* Ba2Pt6AsP (R-3m): r2SCAN meta-GGA real part of the relative permittivity at 633 nm 1.7, Im(ε) at 633 nm 18